First-principles data

We ran r2SCAN on Cs3MgBr5 (I4/mcm) and found that its E_f is -1.96 eV atom⁻¹. We ran r2SCAN+rVV10 on Ta6PdAl (Pm-3) and found that its E_f is -0.16 eV atom⁻¹. When Th3Ru (I-42m) is calculated with r2SCAN, the E_f is -0.25 eV atom⁻¹. We ran r2SCAN+rVV10 on TiSnO4 (I-4m2) and found that its E_f is -2.57 eV atom⁻¹. When WRe2Al (Fm-3m) is calculated with r2SCAN, the E_f is -0.18 eV atom⁻¹. We ran r2SCAN+rVV10 on AlGe2HTe (P3m1) and found that its E_f is -0.15 eV atom⁻¹. In experiments on K2Si4O9 (triclinic, P-1), the formation enthalpy is -4315.8 kJ/mol (298 K). We ran r2SCAN on K2Si4O9 (P-3) and found that its E_f is -2.84 eV atom⁻¹. We ran r2SCAN on Na2HgF4 (Fd-3m) and found that its E_f is -2.34 eV atom⁻¹. When NdAuAs2 (Pnma) is calculated with r2SCAN+rVV10, the E_f is -0.90 eV atom⁻¹. When La6InGa (P4/mmm) is calculated with r2SCAN+rVV10, the E_f is -0.35 eV atom⁻¹. We ran PBE on RhPb2 (I4/mmm) and found that its E_f is 0.01 eV atom⁻¹. We ran r2SCAN on YTaB4 (Cmmm) and found that its E_f is -0.69 eV atom⁻¹.